At the HSE06 level, Sc replacing Sr (ScSr) (14-fold site) in hexagonal Ba2Sr3InGa5 (No. 187) (1-in-12 replacement) shows a substitution energy E_sub of 0.60 eV.
At the SCAN+rVV10 level, Sb replacing Nb (SbNb) in lithium niobite (LiNbO2) (1-in-8 replacement) (remark: doubtful: it includes the strain energy of another functional's geometry) shows a substitution energy E_sub of 6.78 eV.
At the r2SCAN+rVV10 level, Cu substituting for Mn in MnIn2GeO6 (R3) (1 in 4) (remark: doubtful: the run may have ended in a false, metastable or unconverged electronic or spin state) shows a substitution energy E_sub of 3.08 eV.
At the LDA level, W replacing Nb (WNb) in trigonal Ti2NbAl3 (No. 164) (1-in-6 replacement) (remark: doubtful: it includes the strain energy of another functional's geometry) shows a substitution energy E_sub of 0.19 eV.
According to PBEsol, Cl replacing Se (ClSe) (next to 2 Cd and 2 Hg) in monoclinic Cd2HgSe2Te (No. 8) (1-in-12 replacement) has a substitution energy E_sub of -0.06 eV.
According to r2SCAN, I replacing Te (ITe) (site 1 of 2) in monoclinic Cd7S2Se3Te2 (No. 8) (1-in-6 replacement) has a substitution energy E_sub of 0.54 eV.
According to PET-OMat-S (machine-learned potential), Sb replacing Te (SbTe) in tetragonal CuGa2Te4 (No. 111) (1-in-16 replacement) has a substitution energy E_sub of 0.78 eV.
At the PET-OMat-S (machine-learned potential) level, Mo replacing Ta (MoTa) in orthorhombic TaAu5 (No. 38) (1-in-6 replacement) shows a substitution energy E_sub of 0.79 eV.